First-principles data

Crystal	Symmetry	Case	Functional	Result
KLaHfTiO6	F-43m	at 12 GPa	r²SCAN+rVV10	theoretical Eg 3.0 eV
IrO4Ru	P-42_1m, no. 113	+3% (110) biaxial strain, out-of-plane dimension fixed	MACE-MPA-0 (machine-learned potential)	energy relative to the unstrained structure 36.63 meV per atom; mean in-plane stress σ∥ (positive = tensile) 16.72 GPa
SnGeSi2O8	Cmm2	-	GGA-PBEsol	V/N 9 Å³ per atom
MoN3TiV	P3m1, no. 156	-	r²SCAN	density of states N(E) averaged over approximately EF ± 0.2 eV 0.500 states/eV per atom
AlAs3In2	Cc, no. 9	-	MACE-MPA-0 (machine-learned potential)	ΔHf -0.3 eV atom⁻¹
NbW3	Pm-3m, no. 221	-	GGA-PBEsol	lowest Γ-point phonon frequency excluding acoustic modes (imaginary reported as negative) 105.4 1/cm
Bi2FeLaO6	R3, no. 146	-	rSCAN	magnetic moment 0.5 μ_B/atom
AsCl2GeK	P-6m2, no. 187	at 1.5 gigapascals	GGA-PBE	density of states N(E) averaged over approximately EF ± 0.2 eV 1.131 states/eV per atom